DFT results

| Crystal | Space group | Method | Result |
|---|---|---|---|
| InAl<sub>2</sub>P<sub>3</sub> | Cc, no. 9 | r2SCAN meta-GGA | mean on-site interatomic force constant (IFC) for In 150 N/m; mean on-site interatomic force constant (IFC) for Al 175 N/m; mean on-site interatomic force constant (IFC) for P 187 N/m |
| CsCl-type YIn | - | r2SCAN meta-GGA | mean on-site interatomic force constant (IFC) for Y 85 N/m; mean on-site interatomic force constant (IFC) for In 69 N/m |
| K2CaSi2O5(CO3) | P6322 | r2SCAN meta-GGA | mean on-site interatomic force constant (IFC) for K 47 N/m; mean on-site interatomic force constant (IFC) for Ca 128 N/m; mean on-site interatomic force constant (IFC) for Si 751 N/m; mean on-site interatomic force constant (IFC) for C 933 N/m; mean on-site interatomic force constant (IFC) for O 358 N/m |
| BiIn<sub>2</sub>SbTe<sub>4</sub> | P2/m, no. 10 | r²SCAN+rVV10 | mean on-site interatomic force constant (IFC) for Bi 58 N/m; mean on-site interatomic force constant (IFC) for In 34 N/m; mean on-site interatomic force constant (IFC) for Sb 47 N/m; mean on-site interatomic force constant (IFC) for Te 56 N/m |
| Al<sub>2</sub>SbO<sub>6</sub> | P4<sub>2</sub>/mnm, no. 136 | r2SCAN meta-GGA | mean on-site interatomic force constant (IFC) for Al 230 N/m; mean on-site interatomic force constant (IFC) for Sb 387 N/m; mean on-site interatomic force constant (IFC) for O 246 N/m |
| Mn<sub>3</sub>Co<sub>20</sub>B<sub>6</sub> | Fm-3m, no. 225 | r2SCAN meta-GGA | mean on-site interatomic force constant (IFC) for Mn 145 N/m; mean on-site interatomic force constant (IFC) for Co 192 N/m; mean on-site interatomic force constant (IFC) for B 162 N/m |
| MgIn2N2 | R-3m | r2SCAN meta-GGA | mean on-site interatomic force constant (IFC) for Mg 95 N/m; mean on-site interatomic force constant (IFC) for In 193 N/m; mean on-site interatomic force constant (IFC) for N 170 N/m |
| BaSb<sub>2</sub>O<sub>6</sub> | P-31m, no. 162 | r2SCAN meta-GGA | mean on-site interatomic force constant (IFC) for Ba 83 N/m; mean on-site interatomic force constant (IFC) for Sb 597 N/m; mean on-site interatomic force constant (IFC) for O 229 N/m |
| LaNiIO<sub>6</sub> | P312, no. 149 | r2SCAN meta-GGA | mean on-site interatomic force constant (IFC) for La 153 N/m; mean on-site interatomic force constant (IFC) for Ni 219 N/m; mean on-site interatomic force constant (IFC) for I 854 N/m; mean on-site interatomic force constant (IFC) for O 215 N/m |
| Mn<sub>2</sub>WSe<sub>4</sub> | P1, no. 1 | r2SCAN meta-GGA | mean on-site interatomic force constant (IFC) for Mn 134 N/m; mean on-site interatomic force constant (IFC) for W 244 N/m; mean on-site interatomic force constant (IFC) for Se 124 N/m |
| CsNbF<sub>6</sub> | R-3, no. 148 | r2SCAN meta-GGA | mean on-site interatomic force constant (IFC) for Cs 29 N/m; mean on-site interatomic force constant (IFC) for Nb 698 N/m; mean on-site interatomic force constant (IFC) for F 142 N/m |
| Ca<sub>2</sub>BiInO<sub>6</sub> | R-3, no. 148 | r2SCAN meta-GGA | mean on-site interatomic force constant (IFC) for Ca 117 N/m; mean on-site interatomic force constant (IFC) for Bi 489 N/m; mean on-site interatomic force constant (IFC) for In 258 N/m; mean on-site interatomic force constant (IFC) for O 164 N/m |
| CsPrZnTe<sub>3</sub> | Cmcm, no. 63 | r²SCAN+rVV10 | mean on-site interatomic force constant (IFC) for Cs 25 N/m; mean on-site interatomic force constant (IFC) for Pr 96 N/m; mean on-site interatomic force constant (IFC) for Zn 65 N/m; mean on-site interatomic force constant (IFC) for Te 80 N/m |
| Cs2AgNbS4 | Fddd | r²SCAN+rVV10 | mean on-site interatomic force constant (IFC) for Cs 27 N/m; mean on-site interatomic force constant (IFC) for Ag 68 N/m; mean on-site interatomic force constant (IFC) for Nb 410 N/m; mean on-site interatomic force constant (IFC) for S 126 N/m |
| Ga8BiAs7 | F-43m | r2SCAN meta-GGA | mean on-site interatomic force constant (IFC) for Ga 144 N/m; mean on-site interatomic force constant (IFC) for Bi 190 N/m; mean on-site interatomic force constant (IFC) for As 168 N/m |
| Mg3CdTe4 | P-43m | r²SCAN+rVV10 | mean on-site interatomic force constant (IFC) for Mg 81 N/m; mean on-site interatomic force constant (IFC) for Cd 76 N/m; mean on-site interatomic force constant (IFC) for Te 97 N/m |
| RbLu(SO<sub>4</sub>)<sub>2</sub> | P2/c, no. 13 | r2SCAN meta-GGA | mean on-site interatomic force constant (IFC) for Rb 34 N/m; mean on-site interatomic force constant (IFC) for Lu 236 N/m; mean on-site interatomic force constant (IFC) for S 1254 N/m; mean on-site interatomic force constant (IFC) for O 369 N/m |
| K<sub>4</sub>CdAs<sub>2</sub> | R-3m, no. 166 | r²SCAN+rVV10 | mean on-site interatomic force constant (IFC) for K 25 N/m; mean on-site interatomic force constant (IFC) for Cd 104 N/m; mean on-site interatomic force constant (IFC) for As 77 N/m |
| TiMnRhGe | F-43m, no. 216 | r2SCAN meta-GGA | mean on-site interatomic force constant (IFC) for Ti 198 N/m; mean on-site interatomic force constant (IFC) for Mn 190 N/m; mean on-site interatomic force constant (IFC) for Rh 223 N/m; mean on-site interatomic force constant (IFC) for Ge 169 N/m |
| Ba<sub>2</sub>AgO<sub>2</sub>F | R-3m, no. 166 | r2SCAN meta-GGA | mean on-site interatomic force constant (IFC) for Ag 155 N/m; mean on-site interatomic force constant (IFC) for Ba 102 N/m; mean on-site interatomic force constant (IFC) for O 133 N/m; mean on-site interatomic force constant (IFC) for F 29 N/m |
| CuAlTeSe | Cc, no. 9 | r2SCAN meta-GGA | mean on-site interatomic force constant (IFC) for Cu 61 N/m; mean on-site interatomic force constant (IFC) for Al 148 N/m; mean on-site interatomic force constant (IFC) for Te 139 N/m; mean on-site interatomic force constant (IFC) for Se 139 N/m |
| CoMn<sub>3</sub>O<sub>8</sub> | R-3m, no. 166 | r²SCAN+U+rVV10 | mean on-site interatomic force constant (IFC) for Co 506 N/m; mean on-site interatomic force constant (IFC) for Mn 459 N/m; mean on-site interatomic force constant (IFC) for O 253 N/m |
| CsTmSiS4 | P2_12_12_1, #19 | r²SCAN+rVV10 | mean on-site interatomic force constant (IFC) for Cs 30 N/m; mean on-site interatomic force constant (IFC) for Tm 127 N/m; mean on-site interatomic force constant (IFC) for Si 328 N/m; mean on-site interatomic force constant (IFC) for S 146 N/m |
| MgTe<sub>6</sub>O<sub>13</sub> | R-3, no. 148 | r2SCAN meta-GGA | mean on-site interatomic force constant (IFC) for Mg 126 N/m; mean on-site interatomic force constant (IFC) for Te 399 N/m; mean on-site interatomic force constant (IFC) for O 198 N/m |